DFT results

ZrO2:(Ge,Ce) in the polar Pca2₁ phase, on 3.12% and 3.12% of cation sites respectively, zero external stress, one special quasi-random Zr30GeCeO64 cell, domain-wall-free switching with interchange of the spacer and polar layers / PBEsol (remark: not checked against measurements) / activation barrier for ferroelectric switching: 23.8 meV per formula unit / energy difference between the reversed and initial states at fixed dopant positions: 1.6 meV per formula unit / ferroelectric polarization P_s along c, half of the total reversal 2P_s: 48.6 μC/cm2